Computed values

GFN1-xTB (tight binding) gives ordered AgCl0.6I0.4 (Immm, #71) (+1% biaxial strain parallel to (001)) an electron effective mass of 0.54 m_e. DFT-PBE predicts that D022 TaAl3 (I4/mmm) has a density of states within about 0.2 eV of the Fermi level of 0.165 states/eV per atom and a mean Fermi velocity of 3.444 10⁵ m/s. DFT-PBE gives HfNbTi2O8 (Pm, #6) (applied [100]–[010] shear of +1.2%) a largest spin moment on one atom of 0.281 μB, an energy relative to the unstrained cell of 0.508 meV/atom and a shear stress of 1.164 GPa. DFT-PBEsol gives Bi2PbSnO6 (R-3, #148) a calculated band gap of 1.6 eV. PET-OMat-S (machine-learned potential) predicts that Au2GeS3 (Imm2, #44) has a volume of 23 Å³/atom. PBE+D3(BJ) predicts that Au2WS4 (P-42m, #111) (remark: without LO-TO splitting) has a highest zone-center phonon of 424 cm-1. PBE+U gives Gd3NbSb5 (P63/mcm, #193) a largest spin moment on one atom of 6.930 μB. DFT-PBE gives Pt2Ni6GeSi7 (Pm) a formation energy of -0.5 eV/atom.